intermetallic Ta$_5$Pt in Cmmm was studied in r2SCAN+D3(BJ)-ATM, where its E$_f$ equals -0.25 eV/atom. Within r2SCAN+SOC, strontium rhodium silver nitride (Sr$_2$RhAgN) in P4/mmm is found to have a mean density of states in a window of roughly ±0.4 eV centred on E$_F$ of 0.381 states/eV per atom.